InGaZnO4 [R3m], +1% biaxial strain in the (0001) plane
functional: PBEsol
strain normal to the (0001) plane: -0.977 %

trigonal hafnium vanadium selenide (Hf3V2Se10) [P-3m1], under biaxial strain of -3% in the (0001) plane
functional: PBE+D3(BJ)
strain normal to the (0001) plane: 1.808 %

rhombohedral Sb10Te3 [R-3m], under biaxial strain of -1.5% in the (0001) plane
functional: PBEsol
strain normal to the (0001) plane: 1.785 %

rhombohedral lutetium aluminum oxide (LuAlO3) [R3m], under biaxial strain of -2% in the (0001) plane
functional: PBE
strain normal to the (0001) plane: 2.023 %

rhombohedral Ti2Si3C5 [R3m], under biaxial strain of +1.5% in the (0001) plane
functional: PBE
strain normal to the (0001) plane: -0.734 %

rhombohedral Au-Li compound Au4Li [R-3m], under biaxial strain of -0.5% in the (0001) plane
functional: PBE
strain normal to the (0001) plane: 0.724 %

rhombohedral BiFeO3 [R3c], +1.2% biaxial strain in the (0001) plane
functional: PBEsol
strain normal to the (0001) plane: -0.999 %

rhombohedral indium bismuth telluride (InBi3Te3) [R3m], under biaxial strain of +3% in the (0001) plane
functional: PBE+D3(BJ)
strain normal to the (0001) plane: -3.915 %

trigonal GaInPSb [P3m1], under biaxial strain of -2.4% in the (0001) plane
functional: PBE
strain normal to the (0001) plane: 1.047 %

hexagonal VInP2Br2 [P-6m2], under biaxial strain of -0.5% in the (0001) plane
functional: PBE+D3(BJ)
strain normal to the (0001) plane: 0.119 %

trigonal Ge2Ga2Te5 [P-3m1], under biaxial strain of +3% in the (0001) plane
functional: r²SCAN+rVV10
strain normal to the (0001) plane: -3.154 %

rhombohedral Sr2SiCO6 [R32], under biaxial strain of +2% in the (0001) plane
functional: PBE
strain normal to the (0001) plane: -2.607 %

CrTiNbN3 [P3m1], -3% biaxial strain in the (0001) plane
functional: PBE
strain normal to the (0001) plane: 2.879 %

hexagonal In2SeS [P-6m2], under biaxial strain of +1.5% in the (0001) plane
functional: PBE+D3(BJ)
strain normal to the (0001) plane: -1.045 %

rhombohedral Au-Ag-Pd-In compound AuAg2PdIn [R3m], under biaxial strain of -1.2% in the (0001) plane
functional: r2SCAN
strain normal to the (0001) plane: 1.385 %

1T-SnS2, under biaxial strain of -1.6% in the (0001) plane
functional: PBE+D3(BJ)
strain normal to the (0001) plane: 1.329 %